DFT results

r²SCAN shifted to the HSE06 gap gives ScInO3 [P63/mmc] an onset of direct absorption at 1 per μm of 3.98 eV, a theoretical onset above band gap of 0.05 eV, an onset of direct absorption at 10 per μm of 5.06 eV, a direct absorption at 589 nm of 0.00 per μm and an efficiency of an ideal solar cell 0.5 μm thick by direct absorption of 0.0 %.

r²SCAN+rVV10 shifted to the HSE06 gap gives BrClErH [P$\bar{3}$m1] (remark: 4f levels left out) an onset of direct absorption at 1 per μm of 5.14 eV, a theoretical onset above band gap of 0.12 eV, an onset of direct absorption at 10 per μm of 5.23 eV, a direct absorption at 589 nm of 0.00 per μm and an efficiency of an ideal solar cell 0.5 μm thick by direct absorption of 0.0 %.

r²SCAN+U shifted to the HSE06 gap predicts that NiAu2F8 [P21/c] has an onset of direct absorption at 1 per μm of 4.11 eV, a theoretical onset above band gap of 0.25 eV, an onset of direct absorption at 10 per μm of 4.99 eV, a direct absorption at 589 nm of 0.00 per μm and an efficiency of an ideal solar cell 0.5 μm thick by direct absorption of 0.0 %.

r²SCAN+rVV10 shifted to the HSE06 gap predicts that CsGeRbS$_{3}$ [C2/m] has an onset of direct absorption at 1 per μm of 3.79 eV, a theoretical onset above band gap of 0.35 eV, an onset of direct absorption at 10 per μm of 4.33 eV, a direct absorption at 589 nm of 0.00 per μm and an efficiency of an ideal solar cell 0.5 μm thick by direct absorption of 0.3 %.

r²SCAN shifted to the HSE06 gap predicts that the tantalum oxide Ta$_{2}$O$_{5}$ [C2/m] has an onset of direct absorption at 1 per μm of 4.91 eV, a theoretical onset above band gap of 0.20 eV, an onset of direct absorption at 10 per μm of 5.28 eV, a direct absorption at 589 nm of 0.00 per μm and an efficiency of an ideal solar cell 0.5 μm thick by direct absorption of 0.0 %.

r²SCAN shifted to the HSE06 gap predicts that the magnesium hydride MgH$_{2}$ [Pbca] has an onset of direct absorption at 1 per μm of 4.15 eV, a theoretical onset above band gap of 1.19 eV, an onset of direct absorption at 10 per μm of 5.18 eV, a direct absorption at 589 nm of 0.00 per μm and an efficiency of an ideal solar cell 0.5 μm thick by direct absorption of 0.4 %.

r²SCAN+rVV10 shifted to the HSE06 gap gives C$_{18}$H$_{15}$N$_{5}$O [P$\bar{1}$] an onset of direct absorption at 1 per μm of 3.40 eV, a theoretical onset above band gap of 0.05 eV, an onset of direct absorption at 10 per μm of 3.40 eV, a direct absorption at 589 nm of 0.00 per μm and an efficiency of an ideal solar cell 0.5 μm thick by direct absorption of 1.7 %.

r²SCAN shifted to the HSE06 gap gives Ca$_{4}$H$_{2}$O$_{11}$Si$_{3}$ [Ama2] an onset of direct absorption at 1 per μm of 7.05 eV, a theoretical onset above band gap of 0.45 eV, an onset of direct absorption at 10 per μm of 8.02 eV, a direct absorption at 589 nm of 0.00 per μm and an efficiency of an ideal solar cell 0.5 μm thick by direct absorption of 0.0 %.

r²SCAN shifted to the HSE06 gap predicts that BrCdO$_{4}$Re [C2/m] has an onset of direct absorption at 1 per μm of 4.01 eV, a theoretical onset above band gap of 0.36 eV, an onset of direct absorption at 10 per μm of 5.14 eV, a direct absorption at 589 nm of 0.00 per μm and an efficiency of an ideal solar cell 0.5 μm thick by direct absorption of 0.2 %.

r²SCAN+U shifted to the HSE06 gap predicts that As$_{2}$NiO$_{7}$Zn [P2$_{1}$/c] has an onset of direct absorption at 1 per μm of 4.65 eV, a theoretical onset above band gap of 0.49 eV, an onset of direct absorption at 10 per μm of 5.51 eV, a direct absorption at 589 nm of 0.00 per μm and an efficiency of an ideal solar cell 0.5 μm thick by direct absorption of 0.0 %.

r²SCAN+rVV10 shifted to the HSE06 gap gives C$_{2}$H$_{6}$O$_{2}$N$_{4}$ [P2$_{1}$/c] an onset of direct absorption at 1 per μm of 4.24 eV, a theoretical onset above band gap of 0.05 eV, an onset of direct absorption at 10 per μm of 4.36 eV, a direct absorption at 589 nm of 0.00 per μm and an efficiency of an ideal solar cell 0.5 μm thick by direct absorption of 0.0 %.

r²SCAN shifted to the HSE06 gap predicts that the sodium tantalum oxide NaTaO$_{3}$ [Cmcm] has an onset of direct absorption at 1 per μm of 4.53 eV, a theoretical onset above band gap of 0.62 eV, an onset of direct absorption at 10 per μm of 4.75 eV, a direct absorption at 589 nm of 0.00 per μm and an efficiency of an ideal solar cell 0.5 μm thick by direct absorption of 0.0 %.

r²SCAN+rVV10 shifted to the HSE06 gap gives AcBaBrO$_{2}$ [I4mm] an onset of direct absorption at 1 per μm of 4.48 eV, a theoretical onset above band gap of 0.25 eV, an onset of direct absorption at 10 per μm of 5.44 eV, a direct absorption at 589 nm of 0.00 per μm and an efficiency of an ideal solar cell 0.5 μm thick by direct absorption of 0.0 %.

r²SCAN shifted to the HSE06 gap predicts that O$_{3}$PTl$_{2}$ [Pbca] has an onset of direct absorption at 1 per μm of 3.63 eV, a theoretical onset above band gap of 0.18 eV, an onset of direct absorption at 10 per μm of 4.04 eV, a direct absorption at 589 nm of 0.00 per μm and an efficiency of an ideal solar cell 0.5 μm thick by direct absorption of 0.7 %.

r²SCAN shifted to the HSE06 gap gives the strontium calcium neptunium oxide Sr$_{2}$CaNpO$_{6}$ [P2$_{1}$/c] an onset of direct absorption at 1 per μm of 5.34 eV, a theoretical onset above band gap of 1.10 eV, an onset of direct absorption at 10 per μm of 5.43 eV, a direct absorption at 589 nm of 0.00 per μm and an efficiency of an ideal solar cell 0.5 μm thick by direct absorption of 0.0 %.

r²SCAN shifted to the HSE06 gap predicts that the lithium lanthanum vanadium oxide LiLa$_{2}$VO$_{6}$ [P$\bar{1}$] has an onset of direct absorption at 1 per μm of 4.61 eV, a theoretical onset above band gap of 0.14 eV, an onset of direct absorption at 10 per μm of 5.28 eV, a direct absorption at 589 nm of 0.00 per μm and an efficiency of an ideal solar cell 0.5 μm thick by direct absorption of 0.0 %.